Simulation summary

Q: What does r2SCAN+U give for silver nickel iridium fluoride (AgNiIrF6) [P-31c, #163] (at 300 K)?
A: The lattice thermal conductivity is 2.0 W/(m K), the isotopically pure lattice thermal conductivity is 2.0 W/(m K), the lattice thermal conductivity in 100 nm grains is 1.7 W/(m K), the lattice thermal diffusivity is 0.80 mm²/s, the isochoric heat capacity is 2.47 MJ/(m³ K) and the heat capacity weighted anharmonic linewidth percent of frequency is 2.9.

Q: What does r2SCAN give for CaSiP2 [P41212, #92] (at 600 K)?
A: The lattice thermal conductivity (a) is 1.2 W/(m K), the lattice thermal conductivity (b) is 1.2 W/(m K) and the lattice thermal conductivity (c) is 1.1 W/(m K).

Task: estimate the r2SCAN result for Al2AsP [P-4m2, #115] (at 300 K).
Answer: lattice thermal conductivity (a) 69 W/(m K), lattice thermal conductivity (b) 69 W/(m K) and lattice thermal conductivity (c) 54 W/(m K)

Q: What does r2SCAN+U give for cobalt indium tin oxide (Co2InSnO6) [R3, #146] (at 300 K)?
A: The lattice thermal conductivity (a) is 14 W/(m K), the lattice thermal conductivity (b) is 14 W/(m K) and the lattice thermal conductivity (c) is 13 W/(m K).

Q: What does r2SCAN give for Ba2P2O7 [Pnma] (at 300 K)?
A: The lattice thermal conductivity (a) is 1.6 W/(m K), the lattice thermal conductivity (b) is 1.5 W/(m K) and the lattice thermal conductivity (c) is 1.1 W/(m K).

Q: What does r2SCAN give for ThCu2P2 [P-3m1] (at 300 K)?
A: The lattice thermal conductivity (a) is 11 W/(m K), the lattice thermal conductivity (b) is 11 W/(m K) and the lattice thermal conductivity (c) is 5.3 W/(m K).

Q: What does r2SCAN+rVV10 give for Ba2MgP2 [Cmc21] (at 600 K)?
A: The lattice thermal conductivity (a) is 2.0 W/(m K), the lattice thermal conductivity (b) is 0.90 W/(m K) and the lattice thermal conductivity (c) is 1.2 W/(m K).

Task: estimate the r2SCAN result for the Fe-Al compound FeAl2 [Fddd, #70] (at 300 K).
Answer: lattice thermal conductivity 15 W/(m K), isotopically pure lattice thermal conductivity 15 W/(m K), lattice thermal conductivity in 100 nm grains 12 W/(m K), lattice thermal diffusivity 5.6 mm²/s, isochoric heat capacity 2.72 MJ/(m³ K) and heat capacity weighted anharmonic linewidth percent of frequency 0.80

Q: What does r2SCAN+rVV10 give for nickel thiogallate (NiGa2S4) [P-3m1, #164] (at 600 K)?
A: The lattice thermal conductivity (a) is 12 W/(m K), the lattice thermal conductivity (b) is 12 W/(m K) and the lattice thermal conductivity (c) is 1.4 W/(m K).

Task: estimate the r2SCAN+rVV10 result for yttrium protactinium sulfide (YPaS4) [C2/m, #12] (at 300 K).
Answer: lattice thermal conductivity 8.2 W/(m K), isotopically pure lattice thermal conductivity 8.3 W/(m K), lattice thermal conductivity in 100 nm grains 4.5 W/(m K), lattice thermal diffusivity 5.8 mm²/s, isochoric heat capacity 1.41 MJ/(m³ K) and heat capacity weighted anharmonic linewidth percent of frequency 1.2

Task: estimate the r2SCAN result for strontium calcium zinc phosphide (SrCaZnP2) [Cmc21, #36] (at 600 K).
Answer: lattice thermal conductivity (a) 2.1 W/(m K), lattice thermal conductivity (b) 0.61 W/(m K) and lattice thermal conductivity (c) 1.0 W/(m K)

Task: estimate the r2SCAN result for BaPr2CuO5 [P4/mbm] (at 600 K).
Answer: lattice thermal conductivity 2.0 W/(m K), isotopically pure lattice thermal conductivity 2.0 W/(m K), lattice thermal conductivity in 100 nm grains 1.8 W/(m K), lattice thermal diffusivity 0.74 mm²/s, isochoric heat capacity 2.66 MJ/(m³ K) and heat capacity weighted anharmonic linewidth percent of frequency 6.2

Task: estimate the r2SCAN+rVV10 result for RbAgZrSeS2 [P21/m] (at 300 K).
Answer: lattice thermal conductivity 1.3 W/(m K), isotopically pure lattice thermal conductivity 1.3 W/(m K), lattice thermal conductivity in 100 nm grains 0.95 W/(m K), lattice thermal diffusivity 0.83 mm²/s, isochoric heat capacity 1.57 MJ/(m³ K) and heat capacity weighted anharmonic linewidth percent of frequency 4.0

Task: estimate the r2SCAN result for lanthanum palladium oxide (La2Pd2O7) [Fd-3m, #227] (at 600 K).
Answer: lattice thermal conductivity 4.0 W/(m K), isotopically pure lattice thermal conductivity 4.1 W/(m K), lattice thermal conductivity in 100 nm grains 3.1 W/(m K), lattice thermal diffusivity 1.4 mm²/s, isochoric heat capacity 2.95 MJ/(m³ K) and heat capacity weighted anharmonic linewidth percent of frequency 3.4

Q: What does r2SCAN give for spinel zinc aluminum selenide (at 600 K)?
A: The lattice thermal conductivity is 4.0 W/(m K), the isotopically pure lattice thermal conductivity is 4.0 W/(m K), the lattice thermal conductivity in 100 nm grains is 2.7 W/(m K), the lattice thermal diffusivity is 2.1 mm²/s, the isochoric heat capacity is 1.91 MJ/(m³ K) and the heat capacity weighted anharmonic linewidth percent of frequency is 4.3.

Task: estimate the r2SCAN+rVV10 result for K2SiP2 [Ibam, #72] (at 600 K).
Answer: lattice thermal conductivity 1.4 W/(m K), isotopically pure lattice thermal conductivity 1.4 W/(m K), lattice thermal conductivity in 100 nm grains 1.2 W/(m K), lattice thermal diffusivity 0.90 mm²/s, isochoric heat capacity 1.51 MJ/(m³ K) and heat capacity weighted anharmonic linewidth percent of frequency 5.1

Task: estimate the r2SCAN result for BaSc2S4 [Pnma] (at 600 K).
Answer: lattice thermal conductivity 1.8 W/(m K), isotopically pure lattice thermal conductivity 1.8 W/(m K), lattice thermal conductivity in 100 nm grains 1.5 W/(m K), lattice thermal diffusivity 1.0 mm²/s, isochoric heat capacity 1.77 MJ/(m³ K) and heat capacity weighted anharmonic linewidth percent of frequency 3.3

Q: What does r2SCAN+rVV10 give for GaAlSbAs [R3m, #160] (at 300 K)?
A: The lattice thermal conductivity (a) is 29 W/(m K), the lattice thermal conductivity (b) is 29 W/(m K) and the lattice thermal conductivity (c) is 28 W/(m K).

Q: What does r2SCAN give for Al2(SeO3)3 [P63/m] (at 300 K)?
A: The lattice thermal conductivity (a) is 3.1 W/(m K), the lattice thermal conductivity (b) is 3.1 W/(m K) and the lattice thermal conductivity (c) is 12 W/(m K).

Task: estimate the r2SCAN result for YGeF7 [P21/c, #14] (at 300 K).
Answer: lattice thermal conductivity 3.2 W/(m K), isotopically pure lattice thermal conductivity 3.2 W/(m K), lattice thermal conductivity in 100 nm grains 2.4 W/(m K), lattice thermal diffusivity 1.2 mm²/s, isochoric heat capacity 2.58 MJ/(m³ K) and heat capacity weighted anharmonic linewidth percent of frequency 2.2

Task: estimate the r2SCAN result for copper(II) aluminate (CuAl2O4) [Cm, #8] (at 600 K).
Answer: lattice thermal conductivity 2.7 W/(m K), isotopically pure lattice thermal conductivity 2.7 W/(m K), lattice thermal conductivity in 100 nm grains 2.5 W/(m K), lattice thermal diffusivity 0.67 mm²/s, isochoric heat capacity 4.00 MJ/(m³ K) and heat capacity weighted anharmonic linewidth percent of frequency 4.2

Q: What does r2SCAN give for calcium scandium gallium sulfide (CaScGaS4) [Imma, #74] (at 300 K)?
A: The lattice thermal conductivity (a) is 7.1 W/(m K), the lattice thermal conductivity (b) is 8.0 W/(m K) and the lattice thermal conductivity (c) is 7.8 W/(m K).

Task: estimate the r2SCAN result for Sr2MnN3 [P-1] (at 300 K).
Answer: lattice thermal conductivity (a) 2.6 W/(m K), lattice thermal conductivity (b) 3.8 W/(m K) and lattice thermal conductivity (c) 4.0 W/(m K)

Task: estimate the r2SCAN+rVV10 result for zinc tin telluride (Zn2SnTe4) [P-42m, #111] (at 600 K).
Answer: lattice thermal conductivity 2.2 W/(m K), isotopically pure lattice thermal conductivity 2.3 W/(m K), lattice thermal conductivity in 100 nm grains 1.6 W/(m K), lattice thermal diffusivity 1.7 mm²/s, isochoric heat capacity 1.31 MJ/(m³ K) and heat capacity weighted anharmonic linewidth percent of frequency 2.7

Task: estimate the r2SCAN result for Li3CeBi2 [P-3m1] (at 300 K).
Answer: lattice thermal conductivity 4.4 W/(m K), isotopically pure lattice thermal conductivity 4.4 W/(m K), lattice thermal conductivity in 100 nm grains 2.9 W/(m K), lattice thermal diffusivity 2.8 mm²/s, isochoric heat capacity 1.58 MJ/(m³ K) and heat capacity weighted anharmonic linewidth percent of frequency 2.1

Task: estimate the r2SCAN result for Ag4SnP10 [R3m] (at 600 K) (remark: metallic, and in good metals electrons carry most of the heat; the lattice part leaves out scattering by electrons, so may be too high).
Answer: lattice thermal conductivity 1.2 W/(m K), isotopically pure lattice thermal conductivity 1.2 W/(m K), lattice thermal conductivity in 100 nm grains 0.87 W/(m K), lattice thermal diffusivity 0.60 mm²/s, isochoric heat capacity 1.97 MJ/(m³ K) and heat capacity weighted anharmonic linewidth percent of frequency 4.7

Task: estimate the r2SCAN+U result for sodium tetrachlorocobaltate(II) (Na2CoCl4) [Pnma, #62] (at 300 K).
Answer: lattice thermal conductivity (a) 0.75 W/(m K), lattice thermal conductivity (b) 1.0 W/(m K) and lattice thermal conductivity (c) 1.3 W/(m K)

Task: estimate the r2SCAN+rVV10 result for Ba2AsP [Cm, #8] (at 300 K).
Answer: lattice thermal conductivity 2.8 W/(m K), isotopically pure lattice thermal conductivity 2.8 W/(m K), lattice thermal conductivity in 100 nm grains 2.1 W/(m K), lattice thermal diffusivity 2.3 mm²/s, isochoric heat capacity 1.25 MJ/(m³ K) and heat capacity weighted anharmonic linewidth percent of frequency 2.0

Task: estimate the r2SCAN+rVV10 result for potassium calcium zirconium selenide (K2CaZrSe4) [P2/m, #10] (at 600 K).
Answer: lattice thermal conductivity (a) 1.5 W/(m K), lattice thermal conductivity (b) 1.9 W/(m K) and lattice thermal conductivity (c) 1.1 W/(m K)

Task: estimate the r2SCAN result for Y2CuP2O [C2/m] (at 300 K).
Answer: lattice thermal conductivity 3.3 W/(m K), isotopically pure lattice thermal conductivity 3.3 W/(m K), lattice thermal conductivity in 100 nm grains 2.2 W/(m K), lattice thermal diffusivity 1.6 mm²/s, isochoric heat capacity 2.11 MJ/(m³ K) and heat capacity weighted anharmonic linewidth percent of frequency 2.4

Task: estimate the r2SCAN+U result for NiSnTeO6 [P-31c] (at 600 K).
Answer: lattice thermal conductivity 11 W/(m K), isotopically pure lattice thermal conductivity 11 W/(m K), lattice thermal conductivity in 100 nm grains 6.9 W/(m K), lattice thermal diffusivity 3.2 mm²/s, isochoric heat capacity 3.44 MJ/(m³ K) and heat capacity weighted anharmonic linewidth percent of frequency 1.8

Task: estimate the r2SCAN result for strontium platinum titanium oxide (Sr4PtTi3O12) [P4/m, #83] (at 300 K).
Answer: lattice thermal conductivity (a) 3.7 W/(m K), lattice thermal conductivity (b) 3.7 W/(m K) and lattice thermal conductivity (c) 3.6 W/(m K)